gaseous MgCp(OSiMe3), name: (cyclopentadienyl)(trimethylsiloxo)magnesium by binary-encounter-Bethe (BEB) theory on Hartree-Fock orbitals with an ωB97M-V threshold (remark: not checked against measurements) -> electron ionization (EI) cross-section peak energy 73 eV
4H-SiC (space group P63mc), Cd on Si's site, 4H polytype, hexagonal (h) Si site, charge +1, 3 unpaired electrons by DFT (PBEsol) (remark: its small supercell probably lowers the symmetry; from a small supercell, whose images affect the defect strongly; sensitive to a small gap between the defect's levels) -> Cd–C stretching force constant for the 3 nearest C neighbors 7.1 eV/Å², bond-stretching force constant k between Cd and its 4th closest C atom 6.6 eV/Å²
zircon-type ZrSiO4, V_O center, net spin 1 μB at charge -1 and 0 μB at charge -2, in a metastable form at charge -1 by DD-r2SCAN + one-dimensional multiphonon theory with HSE06 coupling (remark: the spin is unsure; a lower electronic state was found; the repulsion is overstated; such values missed their lab check badly, and real capture can be far faster) -> electron capture cross section by direct multiphonon emission at 300 K for the defect in charge state -1 9.6e-19 cm²
the aqueous cleavage of the Si-N bond of Si(NH2)(OH)2-NH2 (a cluster model of silicon nitride) by H3PO4 with H3O⁺, 3 further explicit waters, etchant at 1 mol/L, its parts already together, associative path by ωB97M-V/C-PCM//B3LYP-D4 (remark: this method missed its lab check; ωB97M-V's Si-N barriers are far below those from measured etch rates) -> overall free-energy barrier ΔG‡ (25 °C, largest climb from the reactants or any earlier minimum) 29.2 kJ/mol, common logarithm of the transition-state theory (TST) rate per bond per second with 1 molar pre-associated etchant at 25 °C 7.7
amorphous In-Zn-O with In:Zn = 5:1, O atom (bonded to 4 In; 3.96 Å from the defect) at interstitial H (charge -1; as a hydroxyl; nearest metals Zn at 2.4 Å, In at 2.6 Å, In at 2.9 Å, In at 3.0 Å and In at 3.0 Å) by LAK on r2SCAN geometries (remark: such values missed their lab check; a learned potential made the glass; the structure isn't a minimum in HSE06; it may ionize in a larger cell; metals trap two of the electrons, and in HSE06 such forms are almost never as stable as charge +1; includes a lasting rearrangement of the glass) -> oxygen-17 quadrupolar coupling C_Q 1.34 MHz
amorphous In-Ga oxide (In:Ga = 1:2), O atom (bonded to 3 In; 3.58 Å from the defect) at an O vacancy (charge +2; the missing O was bonded to 2 In and 2 Ga; nearest metals Ga at 2.3 Å, In at 2.4 Å, Ga at 2.4 Å, In at 2.4 Å and Ga at 3.3 Å) by HSE06 on r2SCAN geometries (remark: such values missed their lab check; a learned potential made the glass) -> oxygen-17 quadrupolar coupling C_Q 6.23 MHz
cubic Y2O3 (space group Ia-3), Zr on Y's site next to interstitial O, charge 0, spin 1/2, on the Y site with 6 O at a mean 2.28 Å, about C1 symmetry, nucleus: O with 1 O at 2.17 Å, 1 Zr at 2.20 Å and 3 Y at 2.27 to 2.48 Å, 2.17 Å from the atom with the most spin by HSE06 hybrid DFT (remark: this charge is never the stable one) -> ¹⁷O A-tensor eigenvalue of smallest magnitude -14.5 MHz, ¹⁷O A-tensor eigenvalue of intermediate magnitude -15.2 MHz, ¹⁷O HFC principal value A_ii (greatest in magnitude) -182 MHz, core contribution to the ¹⁷O Fermi contact term 48.0 MHz
O vacancy with added H near the interface of SiO2 on the polar faces of 4H-SiC (model 3), 0.8 Å into the amorphous SiO2 from interface 1, the Si face, (0001), of 4H-SiC against SiO2 by HSE06 hybrid DFT (remark: one site in one model; its depth differs with its charge; not checked against measurements) -> binding energy (positive if bound) relative to interstitial H 5.0 Å into the amorphous SiO2 (Fermi level at the CBM of 4H-SiC) -0.03 eV
otherwise clean GaSb(110), reaction CH3* + H* → CH4(g) (recombinative desorption) at two top atoms that face each other across a trough (Ga-CH3 and Sb-H), 1.58 nm² cell by ωB97M-V//r2SCAN+rVV10 (remark: not checked against measurements) -> ΔE_rxn (separated products) -0.70 eV, energy of reaction to the adsorbed products (desorption not included) -0.92 eV, desorption energy E_des (gaseous product) 0.22 eV
polar o-phase (Pca21) ZrO2 (100) film with 6 layers of metal ions and vacuum on both sides, polar axis c, with 1 × (O replaced by NH) on each face per 26 Å² cell by r2SCAN+rVV10 (remark: not checked against measurements; the bare film is only metastable) -> E(products) − E(reactants) per O replaced by NH when the bare slab reacts with NH3 and liberates H2O 1.093 eV
the transition state of the gas-phase ligand exchange TiF4 + BBr3 → TiBrF3 + BBr2F, singlet path by ωB97X-D3(BJ) -> bond-forming B···F distance 1.96 Å, Mayer bond index for the forming B-F bond 0.29
otherwise H-covered Ge(001)-2×1, reaction AsH2C(CH3)3(g) → AsHC(CH3)3* + H* (dissociative adsorption; AsHC(CH3)3 goes to the Ge atom and H to the Sn atom) at the two atoms of one dimer (bare Ge and bare Sn), 2.56 nm² cell by r2SCAN+rVV10 (remark: not checked against measurements) -> ΔE_ads before reaction (negative if bound) -1.31 eV, energy change on going from the separated reactants to the product -1.65 eV
(2×1)-reconstructed Ge(100) surface with each dimer atom capped by a single H, etch step (*Ge)GeCl3 → *GeCl + GeCl2(g) (GeCl2 leaving; once the site has reacted with 2 HCl), 1.28 nm² cell by RPBE//r2SCAN+rVV10 (remark: r2SCAN+rVV10 missed its lab check on barriers) -> activation energy 0.62 eV, overall E_a (max. rise from any state to a later one, incl. desorption) 0.62 eV
hydroxylated α-cristobalite SiO2(101) (single silanols, 4.9 OH/nm²), reaction O-Hf(OiPr)3* → O-Hf(OH)(OiPr)2* + MeCH=CH2 (alkene elimination; following O-H* + Hf(OiPr)4 → O-Hf(OiPr)3* + iPrOH; the grafted Hf is bonded to one O and one OH of the surface), 1.63 nm² cell by rev-vdW-DF2//r2SCAN+rVV10 (remark: not checked against measurements) -> activation energy 1.52 eV, reverse barrier from the adsorbed products 0.99 eV
aqueous [TiCl5(H2O)]⁻ + e⁻ = [TiCl5(H2O)]²⁻ by r2SCAN-D4/SMD//B3LYP-D4 with no outer waters and a literature proton hydration energy (remark: the same calculation in ωB97M-V/SMD missed its lab check; the method's mean absolute error on like measurements is 0.26 V) -> standard half-cell reduction potential versus SHE -0.50 V
reaction Ru(hfac)2(CO)2* → Ru(CF3C(O)CC(CF3)O)(hfac)(CO)2* + H* on Ru(0001) precovered with 3.8 CO per nm², 1.59 nm² cell, hfac: hexafluoroacetylacetonate by harmonic transition-state theory on r2SCAN+rVV10//rev-vdW-DF2 (remark: the same calculation in rev-vdW-DF2 missed its lab check on clean surfaces' barriers; the barrier may be too high, as the path starts above the reactants' lowest state; any barrier to entering the layer is left out; may be too fast, as any rise to the separated fragments isn't counted) -> log₁₀ of the reaction probability per gas-surface collision at 300 °C, without blocking by the layer 0.0
α-AlF3(01-12) at its fivefold site, reaction Al(CF3COO)* + F* + CF3COOH(g) → Al(CF3COO)2* + HF(g) at a top Al atom (originally bonded to 5 F), 1.92 nm² cell by RPBE//r2SCAN+rVV10 (remark: not checked against measurements; a state may be metastable) -> reaction energy of the ligand uptake step 1.37 eV
GaP (F-43m) with Sn on 1.56% of the Ga sites (3.9×10²⁰ cm⁻³), periodic array of neutral dopants, at the undoped r2SCAN lattice, no spin-orbit coupling by TASK on r2SCAN geometries (remark: not checked against measurements; its carriers are neither clearly free nor bound; the conduction band edge is ill-defined) -> ΔE of the lowest split CBM level (doped minus undoped) -0.075 eV, spectral weight of the lowest level of the split conduction band edge 81 %, dopant-induced shift of the second-lowest CBM sublevel 0.083 eV, spectral weight of the second-lowest level of the split conduction band edge 10 %, change in energy on doping of the third-lowest component of the split conduction band edge 0.222 eV, spectral weight of the third-lowest split conduction-band-edge level 8 %
the gas-phase ligand exchange Pt(CH3)2(cod) + Al(CH3)2Cl → Pt(CH3)(cod)Cl + Al(CH3)3, cod: 1,5-cyclooctadiene by ωB97M-V//ωB97X-D3(BJ) (remark: not checked against measurements; the saddle lies below the separated products; part of the path wasn't followed, so the barrier may be higher) -> enthalpy of the singlet transition state relative to the separated reactants at 298 K -2.8 kJ/mol
W substituting for Ni at the Σ3 (111)[1-10] symmetric tilt grain boundary in CsCl-type NiAl, 7.04 solute atoms per nm² by PBEsol + Landauer transport (remark: the same calculation in r2SCAN missed its lab check on pure metals' clean boundaries; may not be converged) -> solute-induced increase in specific grain boundary resistance -0.047 fΩ m², area-specific resistance 0.632 fΩ m², mean electron reflectivity 40.6 %, Landauer G/A 0.6428 ×10¹⁵ S/m²
otherwise clean Si(001)-(2×1) surface, band of the Si-Cl stretch of Cl bonded to Si (one mode per cell) at the reacting site before the step Cl* + H* → HCl(g) (at the two atoms of one dimer (Si-Cl and C-H)), 2.4 nm² cell by rev-vdW-DF2 -> wave number (harmonic) 510 cm^-1
InAlP2 (P-4m2) with S on 6.25% of the P sites (1.4×10²¹ cm⁻³), ordered alloy, periodic array of neutral dopants, at the undoped r2SCAN lattice, no spin-orbit coupling by r2SCAN meta-GGA (remark: not checked against measurements) -> height of the Fermi level above the conduction band bottom for rigid-band doping of the pure crystal to the same free-electron density 0.377 eV, g(E_F) of the undoped host in the rigid-band model at equal electron concentration 7.2e+21 per eV per cm³
amorphous In-Ga-Zn-O (In:Ga:Zn = 3:2:1), O atom (bonded to 3 In and 1 Ga; 3.14 Å from the defect) at interstitial H (charge +1; as a hydroxyl; nearest metals Zn at 2.3 Å, In at 2.4 Å, In at 2.6 Å, In at 2.7 Å and In at 3.5 Å) by HSE06 on r2SCAN geometries (remark: such values missed their lab check; a learned potential made the glass) -> oxygen-17 quadrupolar coupling C_Q -2.99 MHz
amorphous In-Ga-Zn-O (In:Ga:Zn = 3:1:1), In atom (bonded to 5 O; 2.82 Å from the defect) at an O vacancy with one H 3.4 Å away (charge -1; as H on metal; the missing O was bonded to 2 In, 1 Ga and 1 Zn; the metals nearest to the vacant site are In at 1.9 Å, In at 1.9 Å, In at 2.5 Å, Zn at 2.5 Å and Ga at 3.3 Å) by LAK on r2SCAN geometries (remark: such values missed their lab check, which had only other elements; a learned potential made the glass; metals trap two of the electrons, and in HSE06 such forms are almost never as stable as charge +1) -> ¹¹⁵In quadrupolar coupling constant C_Q -178 MHz
structurally amorphous Ru54Al36N10, melt-quenched by r2SCAN on PBEsol geometries (remark: a learned potential made the glass) -> density of states at the Fermi level 0.64 states/(eV atom)
CuI + CH4 → CuH(CH3)I (gas phase, oxidative addition) by PW6B95-D3(BJ)//ωB97X-D3(BJ) (remark: the same calculation in ωB97M-V missed its lab check on transition metals' reaction enthalpies; a species has a lower, rearranged form; a species is a high-lying triplet, not what would really form) -> Δ_rH(298 K) 257.6 kJ/mol
wurtzite ZnO (space group P63mc), K on Zn's site, charge 0, spin 1/2, about Cs symmetry, nucleus: O with 4 Zn at 1.93 to 1.99 Å, 2.85 Å from the atom with the most spin, mean of 2 alike by DD-PBE0 on HSE06 geometries -> isotropic ¹⁷O hyperfine constant A_iso -3.94 MHz, ¹⁷O dipolar hyperfine coupling T (A∥ = a_iso + 2T) -8.04 MHz, ¹⁷O C_Q -0.50 MHz, N↑ − N↓ in the atom's Voronoi cell 0.044 electrons
bare C54-TiSi2(001), C atom (bonded to 3 H and C, and to Ti of the surface) of intact adsorbed Ta(NtBu)(NEt2)3, coverage 0.64 per nm² by r2SCAN ΔSCF on r2SCAN+rVV10 geometries (remark: not checked against measurements; the thin slab distorts; the surface is metastable, as it has a lower form; partly dissociated, with a bond stretched by over 18%; at best metastable, as a reacted form is lower; a bond of the surface opens) -> core-level C 1s binding-energy shift (relative to C bonded to 3 H and C in gaseous Ta(NtBu)(NEt2)3, 1.53 Å from its heavy neighbour, after adding the adsorbate-free surface's work function) -0.84 eV, initial-state part of the C 1s shift (relative to C bonded to 3 H and C in gaseous Ta(NtBu)(NEt2)3, 1.53 Å from its heavy neighbour, after adding the adsorbate-free surface's work function) 1.36 eV, final-state (screening) part of the C 1s shift (relative to C bonded to 3 H and C in gaseous Ta(NtBu)(NEt2)3, 1.53 Å from its heavy neighbour, after adding the adsorbate-free surface's work function) -2.20 eV
monoclinic HfO2(-111) with hydroxyl coverages of 2.3 OH/nm² (terminal) and 2.3 OH/nm² (bridging), reaction O-Zr(C5H5)(NMe2)2* + H2O → O-Zr(C5H5)(NMe2)(OH)* + HNMe2 (co-reactant's ligand exchange; following O-H* + ZrCp(NMe2)3 → O-Zr(C5H5)(NMe2)2* + HNMe2; the grafted Zr is bonded to two O of the surface), 1.31 nm² cell by r2SCAN+rVV10 (remark: not checked against measurements) -> ΔE_ads before reaction (negative if bound) -1.35 eV, reaction energy from separated reactants to separated products -1.05 eV, energy of the adsorbed products relative to the separated reactants, before desorption -0.08 eV
Ga_As centre near the interface of Al2O3-capped In0.5Ga0.5As(110), 5.1 Å into the In0.5Ga0.5As from interface 1, the upper (110) face of In0.5Ga0.5As against Al2O3, at a site bonded to 2 Ga + 2 In by HSE06 hybrid DFT (remark: one site in one model; one charge is only metastable; this method missed its lab check; includes rebonding) -> vertical transition level relative to the valence band maximum of In0.5Ga0.5As, q = +2 → +1 0.06 eV, E_rel (q: +2 → +1, after the vertical transition) 0.33 eV, mass-weighted structural difference between the equilibrium geometries in charge states +2 and +1 4.5 amu^½ Å
α-Al2O3 (space group R-3c), Ca on Al's site next to F on O's site, in its lowest form at each charge by r2SCAN meta-GGA (remark: not checked against measurements) -> ΔV_rel (q = -2, E_F = E_V) 17.9 Å3, relaxation volume in charge state -2 with the Fermi level at the conduction band minimum 2.0 Å3, strain derivative of the defect formation energy, dE_f/dε, for biaxial tension in the (001) plane, q = -2, E_F at the VBM -742 meV/%, strain derivative of the defect formation energy for uniaxial stress along [100] (tensile strain positive), charge state -2, E_F at the VBM, minimum over defect orientations -289 meV/%, max. dE_f/dε over orientations (uniaxial stress ∥ [100], tensile ε > 0, q = -2, E_F = E_VBM) -243 meV/%
amorphous In-Ga-Zn-O (In:Ga:Zn = 1:2:1), O atom (neighbours Ga at 1.86 Å (which has 5 O), Ga at 1.90 Å (4 O), Zn at 2.03 Å (5 O); 2.73 Å from the defect) at interstitial H (charge -1; as H on metal; nearest metals Ga at 1.6 Å, Ga at 1.8 Å, Ga at 2.8 Å, In at 3.0 Å and Ga at 3.2 Å) by r2SCAN meta-GGA (remark: not checked against measurements; a learned potential made the glass; usually not the lowest form at this charge; without the cell's charged background, about 0.2 eV higher per unit of positive charge; with the core hole its sign may differ) -> ΔE_B(O 1s, initial state) with respect to the pristine-film O average -0.57 eV, initial-state O 1s core-level binding energy shift relative to the same atom in the defect-free structure -0.40 eV